HSE06 gives an O vacancy with added N near the interface of amorphous Al2O3 on amorphous In3GaZn2O8 (6.7 Å into the amorphous In3GaZn2O8 from interface 2) (remark: one site in one model; the glass itself may hold the carrier; includes a wider rearrangement of the stack; an unsure charge correction; this method missed its lab check) a transition level above valence band of amorphous In3GaZn2O8 (+4/+2) of 1.63 eV and a transition level above valence band of amorphous In3GaZn2O8 (+4/+1) of 1.63 eV.
HSE06 gives an O vacancy near the interface of amorphous HfO2 on amorphous In3GaZn2O8 (1.6 Å into the amorphous In3GaZn2O8 from interface 2, at a site bonded to 1 Hf + 2 In + 1 Zn) (remark: one site in one model; one charge is only metastable; the glass itself may hold the carrier; includes a wider rearrangement of the stack; a lower structure may be missing; this method missed its lab check) a transition level above valence band of amorphous In3GaZn2O8 (+2/0) of 3.04 eV, a transition level below conduction band of amorphous In3GaZn2O8 (+2/0) of -0.78 eV, a transition level above valence band of amorphous HfO2 (+2/0) of 3.07 eV and a transition level below conduction band of amorphous HfO2 (+2/0) of 2.48 eV.